We ran r2SCAN+rVV10 on oxygen-deficient ferroelectric o-phase HfO₂ (Pca2_1), uncompensated, O-site vacancy fraction 3.12% ((001) film at 0% biaxial strain, Hf32O62 cell, uniform polarization reversal through the tetragonal structure) and found that its V‡ per cation site is 33.10 Å3 and its calculated band gap (at the transition state) is 1.72 eV.